formula	space group	system	functional	remark	result
TaN	P-6m2	WC-type structure, under a constant hydrostatic pressure of 8 GPa, in shear on (0001) along [1-100], other stresses relaxed, stress and strain counted from the hydrostatic state	r2SCAN meta-GGA	not checked against measurements	τ_ideal (true shear stress, first peak) 31.8 GPa; engineering shear strain γ at the ideal shear strength 16.4 %
the gas-phase reaction Sn(OtBu)2 → Sn(OH)(OtBu) + Me2C=CH2	-	-	transition-state theory on ωB97M(2)//PBE0-D3(BJ)	not checked against measurements	log10(k∞/s⁻¹) at 200 °C -13.2; log10(k∞/s⁻¹) at 300 °C -8.5; log10(k∞/s⁻¹) at 400 °C -5.2
single Cs adatom on freestanding single-layer h-BN with an B-centred tetravacancy (central B and its three neighbours removed)	-	-	RPBE on r2SCAN+rVV10 geometries	not checked against measurements	activation energy for penetration of the sheet from the site where it lands 7.33 eV
surface decomposition of SiICH₂CHCH₂* to SiCH₂CHCH₂* + I* on the Si termination of CoSi₂(111)	-	-	harmonic transition-state theory on rev-vdW-DF2	this method missed its lab check on barriers	log₁₀ of the forward rate constant kf (s⁻¹) at 200 °C 8.8; log₁₀ of the forward rate constant kf (s⁻¹) at 300 °C 9.6; log₁₀ of the forward rate constant kf (s⁻¹) at 400 °C 10.2; log10 of the reverse rate coefficient in s⁻¹ per surface site at 300 °C, for unit coverages of the reacting species 6.3